Calculated properties

crystal & system & functional & remark & result \\
\hline
NH$_{2}$ on (2×1) Si$_{0.5}$Ge$_{0.5}$(100) with the dimer dangling bonds saturated by chlorine, one Cl per dimer atom & coverage 0.82 per nm², reacted: its N on 1 Ge and 1 Si, inserted into a surface bond, and in the surface 1 Ge-Si bond opened & RPBE-D3//r2SCAN+rVV10 & not checked against measurements; electrons probably enter the slab's conduction band, so it's sensitive to the cell and method; one random arrangement of the alloy; other products may be lower & reactive adsorption energy from the gas (negative if exothermic) -1.96 eV \\
amorphous InGaZnO$_{4}$ with 6.9 OH groups/nm² & N atom (bonded to 2 C and Si, and to Ga of the surface) of intact adsorbed SiH(NMe2)3, at a coverage of 0.86/nm² & PBEsol ΔSCF on r2SCAN+rVV10 geometries & its lab check passed, but had no case like this; one small patch, and a learned potential made the glass; the surface is metastable, as it has a lower form; at best metastable, as a reacted form is lower & nitrogen 1s ionisation energy referred to the adsorbate-free surface's vacuum level after calibration against a single measured line 404.18 eV \\
amorphous SiO2 with 4.1 OH per nm² & bis(ethylbenzene)molybdenum adsorbed on a full inhibitor layer of acetic acid (bound by AcOH + OH* → C2H3O2* + H2O; 3.4 per nm²), less one molecule per cell,, 1.45 nm² cell & transition-state theory on HSE06-D3(BJ)//r2SCAN+rVV10 & not checked against measurements; a structure isn't fully relaxed; one patch of a glass that a learned potential made; the slab has a lower form; with estimated vibrations & log10 of the rate coefficient for molecular desorption in s⁻¹ at 150 °C 11.2; log10 of the rate coefficient for molecular desorption in s⁻¹ at 250 °C 12.6 \\
H-terminated Si(110) (one H per surface Si atom) & etch step (*Si)(*SiH)2SiH + HCl(g) → (*Si)(*SiH)SiHCl + *SiH2 (HCl breaking the Si-Si chain bond), simulation cell of 1.25 nm² & HSE06-D3(BJ)//r2SCAN+rVV10 & r2SCAN+rVV10 missed its lab check on barriers & ΔE‡ relative to the adsorbed reactants 1.91 eV; barrier height relative to the separated reactants 1.74 eV; reverse activation energy 1.63 eV; overall activation barrier ΔE‡ (largest uphill difference between any state and a subsequent one) 1.91 eV \\
aqueous In-As scission with HCl as the etching species (In(OH)$_{2}$(H$_{2}$O)-AsH$_{2}$ cluster for InAs) & with 3 extra waters treated explicitly, 1 mol L⁻¹ preassembled etchant, metal first coordinates the incoming group & LC-ωPBE-D3(BJ)/SMD//B3LYP-D4 & this method missed its lab check; includes the metal's uptake of water; the metal may hold too few waters & complexation free energy at 25 °C (reactant complex minus separated reactants) -50.0 kJ/mol; ΔG of TS1 for In-Cl bond formation at 25 °C with respect to the separate reactants -30.4 kJ/mol; Gibbs free energy of the first intermediate (bond intact, new non-water ligand on the metal) relative to the separated reactants at 25 °C -76.0 kJ/mol; G$_{rel}$ of the 2nd TS (H transfer, 25 °C, reference: reactants at infinite separation) 10.3 kJ/mol; Gibbs energy of the 2nd intermediate with respect to the infinitely separated reactants at 25 °C (bond retained, new group other than water coordinated to the metal) -36.3 kJ/mol; free energy at 25 °C of the third activated complex (cleavage of the In-As bond) with the separated reactants taken as zero -19.2 kJ/mol \\
reaction Ru(cymene)(chd)* → Ru(cymene)* + chd* on Ru(0001) precovered with 5.0 H per nm² & 1.59 nm² cell, chd: 1,3-cyclohexadiene, cymene: p-cymene & harmonic transition-state theory on optB88-vdW//rev-vdW-DF2 & the same calculation in rev-vdW-DF2 missed its lab check on clean surfaces' barriers; the search may have missed a lower arrangement of the layer; the path may rise further; only an estimate, as no saddle converged; may be too fast, as any rise to the separated fragments isn't counted & log10(k$_{1}$/s⁻¹), forward step, T = 200 °C 1.5; log10(k$_{1}$/s⁻¹), forward step, T = 300 °C 3.4; log10(k$_{1}$/s⁻¹), forward step, T = 400 °C 4.8 \\
hydroxylated ZrO$_{2}$($\bar{1}$11) in the monoclinic phase, with 4.5 bridging OH/nm² & reaction C4H9O2* + H2 → C4H10O2 + H* at a full inhibitor layer of butanal (bound by butanal + H* → C4H9O*; 3.0 per nm²), lateral cell area 1.33 nm², under 10 Pa of gas & transition-state theory on rev-vdW-DF2//r2SCAN+rVV10 & r2SCAN+rVV10 missed its lab check on layers' densities and losses; the reference surface relaxed to a lower form & log10 of the site-normalized net reaction rate in s⁻¹ at 150 °C, with competing channels neglected -22.1; log10 of the site-normalized net reaction rate in s⁻¹ at 250 °C, with competing channels neglected -16.3; log10 of the site-normalized net reaction rate in s⁻¹ at 350 °C, with competing channels neglected -12.4; log10 of the site-normalized net reaction rate in s⁻¹ at 450 °C, with competing channels neglected -9.6 \\
bare Mo(110) & reaction MoCp2H2 → MoH(C5H5)2* + H* (MoCp2H2 = bis(cyclopentadienyl)dihydridomolybdenum) at a full inhibitor layer of acetylacetone (enol) (bound by Hacac → C5H7O2* + ½ H2; 3.3 per nm²), 1.54 nm² cell, gas at 10 Pa & transition-state theory on r2SCAN+rVV10 & not checked against measurements; a structure isn't fully relaxed; from a constrained structure, not a true saddle; the top may be a constrained point on the way into the layer; with estimated vibrations & log10 of the prefactor of the reaction from the adsorbed state in s⁻¹ at 250 °C 11.9; log10 of the forward rate constant from the adsorbed state (s⁻¹) at 250 °C -44.3 \\